- C12H6N2O2S (space group P21/c): PBE0 computed band gap 3.83 eV